DFT results

With r2SCAN+rVV10, we obtain for La3K2Te4 [#164] a V/N of 40.5 Å^3/atom.